{"formula": "Ru4IrPtNi2Al8", "sg": "Fmm2", "xc": "r²SCAN", "lattice parameter a [Å]": 6.081, "cell parameter along the b axis [Å]": 8.266, "c-axis length [Å]": 16.61, "calculated density [g/cc]": 8.950, "mean NN distance [Å]": 2.530}
{"formula": "CaSn2Zn3O6", "sg": "P4mm", "xc": "r2SCAN+D3(BJ)", "lattice parameter a [Å]": 3.897, "c-axis length [Å]": 12.33, "calculated density [g/cc]": 5.052, "mean NN distance [Å]": 2.084}
{"formula": "orthorhombic barium palladium fluoride (BaPdF₅)", "sg": "Immm, #71", "case": "biaxial ε_∥ = +1%, (001) plane", "xc": "r²SCAN", "lattice parameter a [Å]": 4.434, "cell parameter along the b axis [Å]": 6.782, "c-axis length [Å]": 8.920, "calculated density [g/cc]": 4.194, "mean NN distance [Å]": 2.070, "shortest Ba–neighbor distance in the first coordination shell [Å]": 2.524}
{"formula": "ScPt6Ag", "sg": "P4/mmm", "case": "-0.8% biaxial strain in the (001) plane", "xc": "r²SCAN", "lattice parameter a [Å]": 3.933, "c-axis length [Å]": 8.070, "calculated density [g/cc]": 17.60, "mean NN distance [Å]": 2.781, "shortest Sc–neighbor distance in the first coordination shell [Å]": 2.781, "distance from Sc to its farthest first-shell neighbor [Å]": 2.801}